Computed values

| Formula | Space group | System | Method | Remark | Result |
|---|---|---|---|---|---|
| HfZrN | P3m1, no. 156 | neutral nitrogen vacancy | DFT (r2SCAN) | - | change in net spin moment caused by a single vacancy 0.00 μB |
| ordered Hg0.8Cd0.2S | P3m1, no. 156 | - | r2SCAN+rVV10 | - | net magnetic moment μ 0.00 μB per atom |
| GaAlN2 | P3m1 | - | a search for surface states (r2SCAN) | may differ on a face or cut of like energy | semilocal-DFT surface bandgap 2.64 eV |
| YHf4N6 | Cmcm, no. 63 | (130) face | DFT (r2SCAN) | - | workfunction 1.99 eV |
| Ni4B3 | Pnma, no. 62 | phosphorus interstitial | DFT (r2SCAN) | with one B atom pushed out of its site | partial atomic volume of a single added P atom 16.5 Å^3 |
| Ag7CuMg16Ga8Te32 | I-42m, no. 121 | (103) face | DFT (r2SCAN) | - | surface energy 0.47 J/m^2 |
| Sc5N4 | C2/m, no. 12 | - | DFT (r2SCAN) | - | ΔE_f -1.95 eV atom⁻¹ |
| Cs2BaCl4 | I-42d, no. 122 | - | an estimate of Ce³⁺'s light (r2SCAN+U ΔSCF and a learned potential's force constants, scaled to measurement) | - | estimated Ce³⁺ 5d–4f photoluminescence (PL) energy 3.85 eV |
| OsBe7Ge8As16 | P1 | (001) surface | DFT (r2SCAN) | - | surface energy 0.76 J/m^2 |
| orthorhombic ZnSnN2 | Pna21 | - | hybrid DFT (HSE06) | - | calculated E_g 1.41 eV |
| Ca3Zn2Ga3 | Cmcm, no. 63 | (010) face | DFT (r2SCAN) | on (010), next to Ca and Ga | dissociation barrier of adsorbed N2 (r2SCAN) 0.96 eV; ΔE‡_diss from N2(g) (r²SCAN) 0.76 eV; r²SCAN co-adsorption energy of adjacent N2 fragments -1.66 eV; transition-state energy E_TS for dissociative adsorption of N2 (r²SCAN) 0.76 eV |
| La3IrPt | R3, no. 146 | (10-10) face | DFT (r2SCAN) | - | surface energy 0.88 J/m^2 |